Simulation summary

formula	space group	functional	result
half-Heusler GaLiSn	-	r2SCAN+rVV10	mass per unit volume 5.05 g/cm^3; cohesive energy of the solid 2.95 eV atom⁻¹; DOS at EF 0.026 per eV per atom
Cs₄FeO₆Ru	P1̄	r2SCAN+U	net spin moment 0.00 Bohr magnetons per atom